Calculated properties

With r2SCAN+rVV10, we obtain for CaCu2S2 (P-3m1) a calculated minimum direct band gap of 1.64 eV.
With DFT-HSE06, we obtain for Ba2CdSbP (Cmc21) a calculated minimum direct band gap of 1.25 eV.